| crystal | case | theory | remark | minimum He ion energy to give the threshold recoil [eV] | minimum Ne ion energy to give the threshold recoil [eV] | minimum Ar ion energy to give the threshold recoil [eV] | minimum Kr ion energy to give the threshold recoil [eV] | minimum Xe ion energy to give the threshold recoil [eV] | minimum electron energy to give the threshold recoil [keV] |
|---|---|---|---|---|---|---|---|---|---|
| Si0.5Ge0.5(100)-(2×1) fully H-terminated on the dimers, with 6.5 F per nm² on former H sites | recoil ejection of Si from the surface, kick along the outward normal to the Si atom and not to its ligands, which has 3 Si-F and 1 Si-Ge bonds to the surface or its ligands and lies 0.98 Å below the highest atom, 1.22 nm² cell at 0 K | r2SCAN molecular dynamics | not checked against measurements; may be off, as the trajectory didn't conserve energy well; it passes close to another atom; from the kinematics of one elastic head-on hit from behind, so not a sputtering threshold | 12.4 | 5.55 | 5.57 | 7.18 | 9.30 | 65.0 |